Computed values

An O atom (neighbours Zn at 2.06 Å (which has 5 O), In at 2.15 Å (5 O), In at 2.16 Å (6 O), In at 2.24 Å (6 O); 2.68 Å from the defect) at interstitial H (charge -1; as H on metal; nearest metals In at 1.9 Å, In at 1.9 Å, Zn at 2.7 Å, In at 3.2 Å and In at 3.3 Å) in a-InGaZnO (In:Ga:Zn = 3:2:1) was studied in DFT-r2SCAN (remark: not checked against measurements; a learned potential made the glass; usually not the lowest form at this charge; without the cell's charged background, about 0.2 eV higher per unit of positive charge; with the core hole its sign may differ), where its initial-state O 1s binding-energy shift (relative to its element's mean in the defect-free film) equals -0.65 eV and its initial-state O 1s binding-energy shift (relative to the same atom without the defect) equals -0.49 eV. Within RPBE, the coincidence interface of Cu(111) with Al-terminated α-Al2O3(0001) (13:4 coincidence cell, rotation angle 13.9°, Al2O3 strained by -4.2% and -4.2%) (remark: the same calculation in r2SCAN missed its lab check; an idealized interface; the partner is strained, as a thick film wouldn't be) is found to have a work of adhesion of 0.36 J/m² and a work of separation (each face keeping its interfacial atoms) of 0.84 J/m². Bis(dimethylamino)dimethylsilane adsorbed on AlN(0001) with every outermost Al atom capped, 75% by NH2 and 25% by NH3 (1.00 nm² supercell, gas pressure 10 Pa) was studied in transition-state theory on ωB97M-V//r2SCAN+rVV10 (remark: not checked against measurements; the polar slab has an unscreened field), where its log10 of the equilibrium fractional coverage by the intact molecule, ignoring reactions (250 °C) equals -7.9. interstitial vanadium inside the layer in free-standing monolayer 2H-WSe2 was studied in DFT-HSE06 (remark: the same atoms are lower as another defect; a hybrid suits the metal reservoir poorly; not checked against measurements), where its formation energy when neutral (from bcc V) equals 3.05 eV. amorphous Cu65O35 (melt-quenched) was studied in DFT-PBEsol (remark: a learned potential made the glass), where its shortest distance from O to the nearest O equals 2.58 Å, its shortest distance from O to the nearest Cu equals 1.79 Å and its shortest distance from Cu to the nearest Cu equals 2.34 Å. The N_Si–O_i complex in Si (silicon) (charge 0, spin 1/2, about C1 symmetry, nucleus: Si with 4 Si at 2.35 to 2.36 Å, 5.81 Å from the atom with the most spin) was studied in DD-PBE0 on HSE06 geometries, where its net spin on the atom (in its Voronoi cell) equals 0.018 electrons. Within PBEsol on r2SCAN+rVV10 geometries, a freestanding (101)-oriented tetragonal HfO2 (P42/nmc) thin film with a thickness of 5 cation layers (H2O adsorbed on both surfaces at 4 per 45 Å² each, indexed to lattice parameters 3.6, 3.6 and 5.2 Å) (remark: not checked against measurements; it may have no barrier to the lower form; only metastable) is found to have an energy relative to the bulk monoclinic (P21/c) phase and free H2O at 0 K of 4.4 meV per cation. gaseous Hf(NH2)(NMe2)2 (name: amidobis(dimethylamido)hafnium) was studied in PBE0-D3(BJ)//ωB97X-D3(BJ) (remark: not checked against measurements), where its vertical ionization energy equals 5.59 eV, its adiabatic ionization energy equals 5.43 eV, its adiabatic electron affinity equals 0.10 eV and its anion vertical detachment energy equals 0.30 eV. An O atom (of a hydroxyl; neighbours In at 2.10 Å (which has 6 O), In at 2.20 Å (6 O), In at 2.27 Å (6 O); H at 1.037 Å; 1.04 Å from the defect) at interstitial H (charge +1; as a hydroxyl; nearest metals In at 2.5 Å, In at 2.6 Å, In at 2.8 Å, In at 2.9 Å and In at 2.9 Å) in a-InGaZnO (In:Ga:Zn = 10:1:1) (1 eV broadening applied, energy calibrant: measured ZnO peak) was studied in r2SCAN with half a core hole (remark: not checked against measurements; a learned potential made the glass; the structure isn't a minimum in HSE06; includes a lasting rearrangement of the glass), where its peak cross-section of the O K-edge absorption (1st of 2 peaks) equals 0.62 Mb and its peak cross-section of the O K-edge absorption (2nd of 2 peaks) equals 1.52 Mb. Within HSE06 on r2SCAN geometries, a Ga atom (bonded to 4 O; 3.80 Å from the defect) at interstitial H (charge +1; as a hydroxyl; nearest metals Ga at 2.3 Å, Ga at 2.6 Å, In at 2.8 Å, In at 3.1 Å and In at 3.1 Å) in amorphous InGaZnO4 (cooled at 3 K/ps) (remark: such values missed their lab check; a learned potential made the glass) is found to have a quadrupole coupling C_Q of ⁷¹Ga of 20.2 MHz. Within scalar-relativistic r2SCAN, the manganese–iron neutral-atom pair in isolation (spin-polarized (unrestricted), lowest state found) is found to have a net number of unpaired spins (0.7 Å apart) of 3, a net number of unpaired spins (0.8 Å apart) of 3, a net number of unpaired spins (0.9 Å apart) of 3, a net number of unpaired spins (1 Å apart) of 3, a net number of unpaired spins (1.1 Å apart) of 3 and a net number of unpaired spins (1.2 Å apart) of 3. Within harmonic transition-state theory on optB88-vdW//rev-vdW-DF2, the reaction CH3CNC* → CH3C* + CN* on Ni-terminated δ-Ni2Si(100) (axes b < a < c) (remark: the same calculation in rev-vdW-DF2 missed its lab check on barriers) is found to have a log10 of the forward rate constant in s⁻¹ (200 °C) of 6.7, a log10 of the forward rate constant in s⁻¹ (300 °C) of 7.9, a log10 of the forward rate constant in s⁻¹ (400 °C) of 8.7 and a log10 of the backward rate constant in s⁻¹ (300 °C, per site at unit coverages) of 3.5. Within ωB97X-D3(BJ), the gas-phase reaction CH3C(O)OH + SiF(OSiH3)3 → HF + Si(OSiH3)3(OC(O)(CH3)) (second reactant: a molecular model of a fluoride; surface modeled: silica) is found to have an activation entropy at 298 K and 1 bar (from separated reactants, singlet path) of -202.0 J/(mol K) and a zero-point contribution to the activation enthalpy (from separated reactants, singlet path) of -1.4 kJ/mol. Within r2SCAN+rVV10, vacancy-compensated La-doped HfO2 (monoclinic, P21/c) with 6.25% La on cation sites and 1.56% vacancies on O sites (polar-phase (111) in-plane lattice, ε∥ = -3%, this phase in its lowest-energy epitaxial orientation, single quasirandom Hf30La2O63 supercell) (remark: not checked against measurements) is found to have a mean static permittivity (at fixed strain) of 18.7, a static permittivity normal to the film (at fixed strain, with its long axis at about 55° to the film's normal, its twofold axis at about 55° to the film's normal and the normal within its acute angle) of 20.0, a mean optical permittivity of 4.62, a lowest principal static permittivity (at fixed strain) of 14.3, a middle principal static permittivity (at fixed strain) of 19.4 and a highest principal static permittivity (at fixed strain) of 22.2. Within transition-state theory on HSE06-D3(BJ)//r2SCAN+rVV10 (no better than guessing on published processes), the initial uptake of SiH4 with no inhibitor on clean Ge(100)-p(2×2) with buckled dimers vs. amorphous SiO2 with 4.1 OH/nm² (precursor gas at 10 Pa) (remark: r2SCAN+rVV10 missed its lab check on sticking probabilities; first steps on ideal surfaces, not a film's selectivity; one patch of a glass that a learned potential made; the limits are for a further step that takes 1 s or no time; the slab has a lower form; this approach missed its lab check on selectivity) is found to have a lower limit of log10 of the uptake rate on bare Ge over that on SiO2 (500 °C) of 6.3, a lower limit of log10 of the uptake rate on bare Ge over that on SiO2 (600 °C) of 4.3, a upper limit of log10 of the uptake rate on bare Ge over that on SiO2 (500 °C) of 7.3 and a upper limit of log10 of the uptake rate on bare Ge over that on SiO2 (600 °C) of 6.7. Within DFT-HSE06, Fe_Ti in anatase titanium dioxide (charge +1, spin 3/2, about D2d symmetry, nucleus: Ti with 6 O at 1.88 to 2.01 Å, 3.04 Å from the atom with the most spin, mean of 4 alike) (remark: hardly checked against measurements for such a metal; a lower, rearranged state exists) is found to have an isotropic ⁴⁷Ti hyperfine coupling a of -1.32 MHz and an axial ⁴⁷Ti hyperfine coupling b (A∥ = a + 2b) of -0.27 MHz.